{"compound": "α-cristobalite SiO2(101) with 4.9 single silanols per nm²", "system": "band of the symmetric N-C stretch of CH3 bonded to N (one mode per cell) at the reacting site after the step O-Hf(C5H5)(NMe2)2* → O-HfH(C5H5)(NMe2)* + MeN=CH2 (earlier: HfCp(NMe2)3 binds at O-H and loses NMe2 as HNMe2), 1.6 nm² cell", "method": "rev-vdW-DF2", "remark": "the product may have lower forms", "average length of the stretching bonds [Å]": 1.460}